Calculations on Ca on Ga's site with added H near the interface of Al2O3 on GaN(0001) (3.3 Å deep in GaN, interface 1, Ga-face (0001) GaN/Al<sub>2</sub>O<sub>3</sub>) with HSE06 (remark: one site in one model; a metastable level; its depth differs with its charge; this method missed its lab check) yield a (+1/0) charge transition level above the VBM of GaN of 0.09 eV.
With r2SCAN, we obtain for interstitial H near the SiO<sub>2</sub>/GaN(1-100) interface (site in a-SiO<sub>2</sub> at 0.1 Å from interface no. 1, coordinated by 1 N in the +1 state and by 1 N in the -1 state) (remark: one site in one model; one charge is only metastable; the H stays a proton, with its electrons on the stack's own atoms; the same calculation in HSE06 missed its lab check) a (0/-1) charge transition level above the VBM of GaN of 2.37 eV.
Calculations on a Ga dangling bond (backed by three N) with Mg in place of the Ga near the interface of Si3N4 on the polar faces of GaN (0.6 Å into the GaN from interface 1, the Ga face, (0001), of GaN against Si3N4) with r2SCAN (remark: one site in one model; one charge is only metastable; the defect moves or rebonds away from this site; the same calculation in HSE06 missed its lab check) yield a (0/-2) charge transition level above the VBM of GaN of 2.56 eV.